With HSE06, we obtain for tetragonal Ba2LiCu (space group P4/mmm) a mean density of states in a window of roughly ±0.2 eV centred on E_F of 0.861 states/eV per atom.
With evGW0@r2SCAN, we obtain for orthorhombic KGeO2H (space group Cmcm) a calculated lowest direct bandgap of 7.015 eV.